Simulation summary

otherwise clean Si0.5Ge0.5(001)-2×1, strained to the lattice of Si (−2.0%), reaction AsH2* → AsH* + H* (decomposition of an adsorbed fragment; the group's H moves to a surface Si atom that is two bonds from its site, and its As atom bonds to a surface Ge atom that is two bonds from its site) at the two atoms of one dimer (Si-AsH2 and Si-H), 2.36 nm² cell by rev-vdW-DF2//r2SCAN+rVV10 (remark: r2SCAN+rVV10 missed its lab check on barriers; a state with two lone dangling bonds may have a lower, spin-polarized form; its electronic state is in doubt; one random arrangement of the alloy; the reference surface relaxed to a lower form) -> reverse barrier height Eb,rev 0.46 eV
amorphous mixed oxide of indium, gallium and zinc in the atomic proportions 2:1:3, O atom (bonded to 1 In and 3 Zn at 1.96 to 2.19 Å), defect-free, quenched sample 5 by r2SCAN with semicore states (remark: such values missed their lab check; a learned potential made the glass) -> NQCC C_Q for ¹⁷O -2.36 MHz
Rh(C2H4)2(O2C5H7) adsorbed on CO-precovered Rh(211) at 7.3 CO nm⁻², 1.78 nm² cell, acac: acetylacetonate by RPBE//rev-vdW-DF2 (remark: the same calculation in rev-vdW-DF2 missed its lab check on clean surfaces) -> adsorbate binding energy (negative = attractive) 1.14 eV
Mo (molybdenum) in Im-3m, No. 229, random substitution of molybdenum by vanadium, 25.0 per 100 lattice sites, atoms at rest, averaged over directions by PBEsol + Kubo-Greenwood -> residual resistivity ρ0 5.5 μΩ·cm, residual resistivity per unit defect concentration 0.22 μΩ cm per % of sites
HfO2 (polar orthorhombic Pca2₁) doped with Sr on 3.12% of the cation sublattice and charge-balanced by vacancies on 1.56% of O sites, clamped to the polar phase's (001) plane at +2% biaxial strain, in its own lowest orientation, one quasi-random Hf31SrO63 cell by r2SCAN+rVV10 (remark: not checked against measurements) -> relative energy with respect to the ferroelectric Pca2_1 film -16.1 meV per formula unit
Co_Zr defect in a free-standing 1T-ZrSe2 monolayer by HSE (remark: depends on the cell's size; a hybrid suits the metal reservoir poorly; a lower bound, as the guest's own compounds aren't counted; not checked against measurements) -> neutral defect formation energy under Zr-rich conditions, with μ_Co referenced to hcp Co 4.72 eV, neutral defect formation energy under Se-rich conditions, with μ_Co referenced to hcp Co 0.01 eV
W(110)/a-Al2O3/W(110) stack with 6.2 extra O atoms per nm², Al atom (bonded to 6 O at 1.76 to 2.17 Å; bonded to the added O; 3.6 Å into the amorphous Al2O3 from the electrode's outer plane) at interstitial O (1.4 Å outside the electrode's outer plane) in a stack by LAK ΔSCF on r2SCAN geometries (remark: atoms' shifts narrowly missed their lab check; one small model of the interface; the stack has a lower, rebuilt form; the oxide's binding energies are probably too high) -> Al 2p BE (vs. EF, calibrated to one measured line) 75.33 eV
the gas-phase dissociative ionization e⁻ + W(CO)4(NCMe) → W(CO)4 + MeCN⁺ + 2 e⁻, NCMe: acetonitrile by ωB97M-V//ωB97X-D3(BJ) (remark: not checked against measurements) -> thermochemical onset at 0 K 13.53 eV